DFT results

| Compound | Space group | Theory | Heat of formation [eV/atom] |
|---|---|---|---|
| AlZnY2 | P4/mmm | rSCAN | -0.46 |